First-principles data

KMn2P2 (I4/mmm) / r2SCAN / density: 3.35 g/cm³ / cohesive energy: 3.49 eV/atom / states at Fermi level: 0.33 per eV per atom
AgScTe2 (R-3m) / r2SCAN+rVV10 / formation energy: -0.87 eV per atom